Simulation summary

Calculations on an interstitially incorporated O2 molecule in amorphous InGaZnO4 prepared by melt quenching at 3 K/ps (in the configuration beside a void that for defect charge 0 is triplet-state O2, one oxygen atom having a 2.58 Å bond to indium and the other no bond to a metal) with HISS (remark: a learned potential made the glass; not checked against measurements, and a related check on crystals missed; one site in one model) yield an E_CBM - E(0/2−) of 1.36 eV, an E_CBM - E(0/1−) of 1.49 eV and an E_CBM - E(1−/2−) of 1.22 eV.